DFT results

At the PET-OMat-S (machine-learned potential) level, tetragonal intermetallic ScNiCu (I4mm, No. 107) shows an elastic constant C44 of 49.26 GPa and a Poisson's ratio (Voigt–Reuss–Hill average) of 0.352.
At the DFT (r2SCAN) level, the point defect Cd_{In} in cubic intermetallic AgInSn (F4̄3m, No. 216) (1 in 8) (remark: doubtful) shows a density of electronic states g(E) within roughly 0.4 eV on either side of the Fermi level of 0.369 states/eV per atom.
According to hybrid DFT (HSE06), the point defect Zn_{Sn} in tetragonal intermetallic TiRuIrSn (I4̄m2, No. 119) (1 in 8) has a density of electronic states g(E) within roughly 0.4 eV on either side of the Fermi level of 0.274 states/eV per atom.
According to hybrid DFT (HSE06), CGeSi3 (Imm2) has a density of electronic states g(E) within roughly 0.4 eV on either side of the Fermi level of 0.039 states/eV per atom.